r2SCAN+SOC run on trirubidium arsenide (No. 194), n-type carriers (remark: The undoped crystal's own electrons and holes change the coefficient by 10 μV/K or more up to 10¹⁸ per cm³ at 300 K, up to 10¹⁹ at 600 K and up to 10¹⁹ at 900 K, and the second set's often at heavier doping and lower temperature too. Those values hang on the gap, and on giving electrons and holes the same relaxation time. r2SCAN usually makes a gap too narrow. HSE06 gives these bands a gap of 0.39 eV) finished: maximum PF/τ at 900 K with a Seebeck coefficient of at least 100 μV/K in magnitude = 7.5 ×10¹⁰ W/(m K² s)